Computed values

Formula & System & Functional & Remark & Result \\
\hline
V_O centre in the near-interface region of the SiO2/4H-SiC(1-100) system & 2.6 Å into the amorphous SiO2 from interface 2, at a site bonded to 2 Si & TASK & one site in one model; a metastable level in HSE06; the same calculation in HSE06 missed its lab check & defect level (+2/+1) above E_V of 4H-SiC 0.07 eV \\
an O vacancy near the interface of Al2O3 on 4H-SiC(0001) & 2.2 Å into the amorphous Al2O3 from interface 2, the C face, (000-1), of 4H-SiC against Al2O3, at a site bonded to 3 Al & HISS & one site in one model; includes a wider rearrangement of the stack; not converged with the cell's size; a lower structure may be missing; the same calculation in HSE06 missed its lab check & defect level (+2/0) above E_V of 4H-SiC 2.12 eV \\